First-principles data

- AlBiSe (P21/m), sheet, 1 layer: HSE06+D3 energy of cleavage 0.18 J m-2
- In8TeS2Se5 (Pm), sheet, 1 layer: MACE-MPA-0+D3(BJ) (machine-learned potential) energy of cleavage 0.29 J m-2
- 1T-SnSSe, 2D sheet, number of layers: 5: r²SCAN+D3(BJ) energy of cleavage 0.32 J m-2
- Ga4SeS3 (C2/m), sheet, 2 layers: r²SCAN+D3(BJ) energy of cleavage 0.28 J m-2
- VNICl3 (P-1), 2D sheet, number of layers: 2: rVV10 energy of cleavage 0.26 J m-2
- ordered MgBr0.5I1.5 (Pm), 2D sheet, 1-layer slab: rVV10 energy of cleavage 0.24 J m-2
- PtSSe (Cm), 2D sheet, 1-layer slab: r²SCAN+D3(BJ) energy of cleavage 0.46 J m-2
- ScBi4SbTe9 (Cm), 2D sheet, number of layers: 2: SevenNet-l3i5+D3(BJ) (machine-learned potential) energy of cleavage 0.44 J m-2
- PtPd2Te3Se3 (R3), 2D sheet, 1-layer slab: r²SCAN+rVV10 energy of cleavage 0.61 J m-2
- rhombohedral CrCl3 (R-3), sheet, 2 layers: r²SCAN+rVV10 energy of cleavage 0.22 J m-2
- PtTa2S6 (C2/m), sheet, 2 layers: r²SCAN+D3(BJ) energy of cleavage 0.47 J m-2
- BSe (P-3m1), 2D sheet, 1-layer slab: r²SCAN+D4 energy of cleavage 0.22 J m-2